DFT results

[r2SCAN+rVV10] PdSe2 [P2_1/c], under biaxial strain of -3% in the (010) plane, other dimensions fixed: computed Eg = 0.4 eV [lab value: unstrained PdSe2 (distorted pyrite-type orthorhombic, Pbca): band gap = 0.4 eV]
[PET-OMat-S (machine-learned potential)] Ba2PdLi3Ga4 [P-4m2]: softest optical mode frequency at q = 0 (negative if unstable) = -34.72 cm^-1